DFT results

Task: estimate the DFT (PBEsol) result for O diffusion along the Σ19 (116)[1-10] symmetric tilt grain boundary in bcc Mo (remark: the same calculation in r2SCAN missed its lab check).
Answer: activation energy for migration of interstitial O along [1-10] 0.69 eV and activation energy for migration of interstitial O along [33-1] 2.55 eV